Calculated properties

- orthorhombic V₃W₂Mo₃ (010) surface (Immm), 8.7 Å film: hybrid DFT (HSE06) density of states within about 0.2 eV of the Fermi level 0.521 states/eV per atom
- cubic VMnCoSi (110) surface (F4̄3m), 7.9 Å film: DFT-PBEsol density of states within about 0.2 eV of the Fermi level 0.763 states/eV per atom, spin polarisation near the Fermi level -0.82 %, largest spin moment on one atom 0.231 μB